First-principles data

Formula	Case	Theory	Remark	Result
free-standing HfO2 slab (parent phase: polar orthorhombic Pca21, orientation: (010), cation layers: 6)	polarization along c, H2O adsorbed on both sides, 2 per side per 26 Å² surface cell	r2SCAN+rVV10	not checked against measurements	⟨M–O⟩ bond length of 4-coordinated surface O atoms 2.16 Å; mean QTAIM charge of surface O with 4 nearest-neighbour cations -1.33 e; mean cation–OH bond distance for 1-fold coordinated OH at the surface 1.99 Å; average Bader charge on surface OH species coordinated to 1 metal atom -0.66 e; average M–OH bond length for surface OH coordinated to 2 cations 2.14 Å; average net charge from Bader analysis of surface OH attached to 2 metal centers -0.67 e
free-standing Hf0.5Zr0.5O2 slab (parent phase: polar orthorhombic Pca21, orientation: (011), cation layers: 8)	P ∥ c, alternating Hf/Zr planes, 1×2 cell, 1 adsorbed F⁻ (+ face) and 1 O → F (− face) per 75 Å²	r2SCAN+rVV10	not checked against measurements	⟨M–O⟩ bond length of 4-coordinated O at the positive polar (P⁺) termination 2.20 Å; mean Bader charge of 4-coordinate oxygen at the positively polarised face -1.36 e